DFT results

Formula	Theory	Remark	Result
elementary step CH2CH* → C2H2* + H* on the Al-terminated (110) surface of γ-TiAl	r2SCAN+rVV10//rev-vdW-DF2	the same calculation in rev-vdW-DF2 missed its lab check; the slab's lower magnetic state isn't used	reaction barrier measured from the adsorbed reactant 0.40 eV
reaction SiH3SiH* → SiH3* + SiH* on Si-terminated PtSi(011) (axes b < a < c)	rev-vdW-DF2	this method missed its lab check	reaction barrier measured from the adsorbed reactant 0.46 eV
surface reaction cyclo[CH2CH2CH2CHCH](ads) → cyclo[CH2CH2CHCHCH](ads) + H(ads) on IrSi(011) (Si termination, b < a < c setting)	optB88-vdW//rev-vdW-DF2	the same calculation in rev-vdW-DF2 missed its lab check	reaction barrier measured from the adsorbed reactant 0.76 eV; transition-state energy relative to the gas-phase reactant -0.49 eV
dissociation of adsorbed CHCHCHCC into adsorbed CHCHCH and C2 on the Si-terminated CoSi2(111) surface	rev-vdW-DF2	this method missed its lab check	reaction barrier measured from the adsorbed reactant 1.18 eV